Calculated properties

When a Si dangling bond (backed by two Si and one Ge, a model of the Pb1 centre) with added Br near the interface of SiO2 on Si0.75Ge0.25(001) strained to the silicon lattice (1.0 Å into the Si0.75Ge0.25 from interface 1) is calculated with DFT-r2SCAN (remark: one site in one model; the site was built around H, so may be tight; a lower structure may be missing; its depth differs with its charge; not checked against measurements), the binding energy (positive if bound) relative to a free Br atom (charge 0 before and after) is 2.36 eV, the binding energy (positive if bound) relative to a free Br atom (Fermi level at the VBM of Si0.75Ge0.25) is 2.36 eV, the binding energy (positive if bound) relative to a free Br atom (Fermi level at mid-gap of Si0.75Ge0.25) is 2.36 eV and the binding energy (positive if bound) relative to a free Br atom (Fermi level at the CBM of Si0.75Ge0.25) is 2.35 eV.